formula; symmetry; case; method; remark; A_iso(⁷⁵As) [MHz]; ⁷⁵As anisotropic hyperfine constant b (A∥ = a + 2b) [MHz]
zincblende gallium(III) arsenide; #216; vacancy on the Ga sublattice paired with an O atom occupying an As lattice site (V_{Ga}–O_{As}), charge -1, spin 1/2, about Cs symmetry, nucleus: As with 3 Ga at 2.43 to 2.47 Å, with the most spin, mean of 2 alike; HSE06; "the isotropic part lacks core polarization; in a test radical the isotropic part was over 25% off the all-electron value"; 415; 91.3